DFT results

Q: What does r2SCAN+rVV10 give for a nanosheet of tungsten(IV) sulfide (WS₂) (parallel bilayer, S-on-S stacking)?
A: The electron affinity is 3.98 eV.

Task: estimate the DFT (LDA) result for a sheet of WTe2 (two layers, turned 180°, Te over W).
Answer: electron affinity 3.90 eV